DFT results

With r²SCAN+U, we obtain for tetragonal MnSnO₄ (I4̄m2) a magnetic moment of 0.50 μB per atom.

With r²SCAN, we obtain for SrCaN4 (C2) a magnetic moment of 0.00 μB per atom.

With r²SCAN, we obtain for tetragonal V₂Co₂Zn (P4/mbm) a magnetic moment of 0.00 μB per atom.

With r²SCAN+U+rVV10, we obtain for trigonal K₃AgCu₂Br₈ (P3̄m1) a magnetic moment of 0.00 μB per atom.